DFT results

We ran r²SCAN+rVV10//rev-vdW-DF2 on the reaction Ru(CH3)Cp(CO)2* → Ru(cyclo[CCHCHCHCH])(CH3)(CO)2* + H* on Ru(0001) precovered with 7.5 CO per nm² (1.59 nm² of surface per periodic cell) (remark: the same calculation in rev-vdW-DF2 missed its lab check on clean surfaces' barriers) and found that its reaction barrier measured from the adsorbed reactant is 0.67 eV, its energy of the activated complex relative to the reactant in the gas phase is -2.30 eV and its transition-state destabilisation relative to the clean surface, both energies referenced to the gas (positive = less stable) is 0.85 eV.
When cyclo[CCCH₂CH₂CH(O)CCH₂CH]* + * → cyclo[CCCH₂CH₂CH(O)CCHCH]* + H* over Ir(100) is calculated with rev-vdW-DF2 (remark: this method missed its lab check), the reaction barrier measured from the adsorbed reactant is 0.62 eV.